Computed values

rutile TiO2, aluminum substitutional on titanium adjacent to a fluorine substitutional on oxygen, charge -1, spin 1/2, about C1 symmetry, nucleus: Ti with 6 O at 1.92 to 2.00 Å, 3.57 Å from the atom with the most spin, mean of 2 alike by r2SCAN on HSE06 geometries (remark: hardly checked against measurements for such a metal; much of the isotropic part may be the PAW potential's error; the orbital term is left out, and may be large; in a test radical the isotropic part was over 25% off the all-electron value) => A_iso(⁴⁷Ti) -1.50 MHz
Al(iPr-amd)Cl2 adsorbed on Al/Cu-terminated η2-CuAl(001) (axes b < c < a), iPr-amd: N,N'-diisopropylacetamidinate by rev-vdW-DF2 => minimum bond length from adsorbed-species aluminum to surface copper 2.33 Å, shortest aluminum-aluminum bond from adsorbate to surface 3.01 Å, minimum bond length from adsorbed-species nitrogen to surface aluminum 2.08 Å, minimum bond length from adsorbed-species chlorine to surface aluminum 2.38 Å, intra-adsorbate Al–C bond length 2.48 Å, length of the longest C-C bond within the adsorbed species 1.53 Å